crystal	space group	case	theory	remark	result
Bi-doped 3C-SiC (F-43m) with 3.12% of the C sites substituted (1.5×10²¹ cm⁻³)	-	neutral dopants in a periodic supercell, undoped r2SCAN lattice parameters, without SOC	HSE06 on r2SCAN geometries	this method missed its lab check; the mass is rough, as the band is strongly mixed	electron Drude effective mass 0.342 m_0; Drude plasma frequency 2.47 eV
YAl3N4	Cm	Hf on Al's site, an ordered alloy, on the 2a site with 4 N neighbours at a mean 1.95 Å, in the growth that favours it most, with chemical potentials relative to the elements of -1.27 eV for Hf and -0.37 eV for Al	r2SCAN with HSE06 band edges	the host itself is unstable; the chemical potentials are unsure; not checked against measurements	formation energy (charge +1, Fermi level at VBM) -2.18 eV; formation energy (charge -1, Fermi level at VBM) 5.44 eV; formation energy with the Fermi level at midgap -0.32 eV
α-quartz SiO2	P3221	B on Si's site next to N on O's site, charge 0, spin 1, about C1 symmetry, nucleus: O with 1 B at 1.42 Å and 1 Si at 1.59 Å, 2.45 Å from the atom with the most spin	r2SCAN on HSE06 geometries	the ground state is unsure; HSE06, which gave the structure, may spread the hole too far; in a test radical the isotropic part was over 25% off the all-electron value	¹⁷O A_iso -1.08 MHz; anisotropic ¹⁷O hyperfine coupling constant b (A∥ = a + 2b) -3.67 MHz
t-Hf0.5Zr0.5O2:Sr (P42/nmc) with 9.38% Sr on the cation sublattice and 4.69% charge-compensating V_O on the O sublattice	-	σ = 0, single SQS configuration, Zr15Hf14Sr3O61	DFT (r2SCAN)	not checked against measurements; the tetragonal cell is distorted, and is tetragonal only on average; the cell is held, and may deform if free; nearer to cubic than to tetragonal	direction-averaged optical permittivity 4.73
rutile TiO2	P42/mnm	Sn on Ti's site, with the pure elements as reservoirs	hybrid DFT (HSE06)	not converged with the cell's size; a hybrid suits this metal reservoir poorly; not checked against measurements	formation energy (charge +1, Fermi level at VBM) 4.58 eV
bare W(110)	-	MoCl5 adsorbed on a full inhibitor layer of butyl(dimethylamino)dimethylsilane (bound by SiMe2(nBu)(NMe2) → SiC8H20N* + ½ H2; 2.0 per nm²), 1.48 nm² cell	optB88-vdW//r2SCAN+rVV10	not checked against measurements; its electronic state is in doubt; the inhibitors move aside, over an unknown barrier	adsorption energy for molecular (undissociated) adsorption, negative if favourable -5.31 eV
SiMe3(NEt2) adsorbed on 4H-SiC(0001), with one OH on each top Si atom	-	coverage 1.02 per nm², intact	r2SCAN+rVV10	an idealized termination	surface preparation energy (distortion to the adsorption geometry) 0.02 eV; adsorbate deformation energy 0.02 eV; interaction energy (E_int) of the distorted fragments, adsorbate and surface -0.64 eV; E_ads,nl (nonlocal dispersion part of the adsorption energy) -0.47 eV
Cl/SiO2 (one atom on a pristine free-standing hexagonal bilayer)	-	as landed	RPBE-D3(0) on r2SCAN+rVV10 geometries	-	magnetic moment from the integrated net spin density 1 Bohr magnetons